Q: What does PBE0-D3(BJ)//ωB97X-D3(BJ) give for gaseous S2Cl2 (name: disulfur dichloride) (remark: this method's mean absolute error is over its lab check's limit)?
A: The EA_ad is 2.11 eV.

Q: What does r2SCAN+rVV10//rev-vdW-DF2 give for cleavage of hydrogen from surface-bound CHNH, with HCN and H both staying adsorbed, on Al3Ta(110) terminated by aluminum (remark: the same calculation in rev-vdW-DF2 missed its lab check)?
A: The transition-state energy relative to the adsorbed reactant is 1.56 eV.

Task: estimate the LAK with a full core hole on r2SCAN geometries result for the mean spectrum of 8 random O atoms in amorphous InGaZnO4 (a-InGaZnO4) (quenched, defect-free, sample ID 1, 1 eV broadening applied, energy calibrant: measured ZnO peak) (remark: such values missed their lab check; a learned potential made the glass).
Answer: photon energy at which the O K-edge absorption cross section first reaches 0.25 Mb 531.98 eV, O K-edge XAS centroid (528–548 eV) 538.48 eV and O K-edge absorption peak energy (single peak) 533.8 eV

Q: What does PBE0-D3(BJ)//ωB97X-D3(BJ) give for the gas-phase dissociative electron attachment e⁻ + RhHCl2 → RhHCl + Cl⁻ (remark: not checked against measurements; a ground state's spin is unsure)?
A: The thermochemical threshold at 0 K is -0.48 eV.

Q: What does r2SCAN ΔSCF give for an O atom (of a hydroxyl; neighbours Zn at 1.99 Å (which has 4 O), Zn at 2.03 Å (5 O); H at 0.969 Å; 0.97 Å from the defect) at interstitial H (charge -1; as a hydroxyl; nearest metals Zn at 2.4 Å, Zn at 2.4 Å, Ga at 3.1 Å, In at 3.4 Å and Ga at 3.4 Å) in amorphous In-Ga-Zn oxide (In:Ga:Zn = 1:1:4) (remark: a learned potential made the glass; metals trap two of the electrons, and in HSE06 such forms are almost never as stable as charge +1; without the cell's charged background, about 0.2 eV higher per unit of positive charge)?
A: The ΔBE(O 1s) relative to the O mean in the defect-free film is 0.59 eV.

Q: What does ωB97M-V with measured sublimation enthalpies and rev-vdW-DF2's formation energy of the solid give for the reaction Ru(acac)2(CO)2(g) + SiH3N(CH3)2(g) → RuSi(s) + 4/5 CH2CCCCH2(g) + CH3NCH2(g) + 2 CH3CHO(g) + 4 CO(g) + 17/5 H2(g) (acac: acetylacetonate) (remark: this method missed its lab check)?
A: The enthalpy of reaction at 298 K is 6.96 eV.

Task: estimate the rev-vdW-DF2//r2SCAN+rVV10 result for the reaction Hf(NMe2)4 → Hf(NMe2)3* + NMe2* (dissociative adsorption) on MgO(100) clean surface (1.41 nm² surface cell) (remark: not checked against measurements).
Answer: adsorption energy prior to reaction, negative for binding -1.41 eV

Task: estimate the rev-vdW-DF2 result for the transition-state structure for F diffusing into Al3Sc(111) (Al/Sc termination) (the most weakly bound atom of an adsorbed layer of 4.6 F atoms/nm² (4 per cell), with the others left on the surface, between its most stable site up to 2.15 Å deep and that 2.15 to 4.3 Å deep) (remark: the saddle leads to a state with another adatom moved).
Answer: shortest F–Sc distance 2.27 Å